Simulation summary

crystal & space group & case & theory & calculated largest spacing between adjacent energy levels near the Fermi level [eV] & calculated ε(lowest unoccupied) − ε(highest occupied) [eV] & cell spin magnetic moment [μB] & highest spin moment of any atom [μB] \\
\hline
LiZn$_{2}$GaO$_{4}$ & I$\bar{4}$2m & neutral Zn-site vacancy (VZn), 32-atom cell & DFT-HSE06 & 1.931 & 1.353 & 2 & 0.453 \\